Simulation summary

gaseous Rh(acac)(cod), acac: acetylacetonato, cod: 1,5-cyclooctadiene
functional: PBE0-D3(BJ)
Rh-O distance (centre to ligand): 2.040 Å
shortest Rh-C distance (centre to ligand): 2.087 Å
longest Rh-C distance (centre to ligand): 2.103 Å
intrinsic atomic orbital charge on the central Rh: 0.67 e
Bader charge on the central Rh: 0.69 e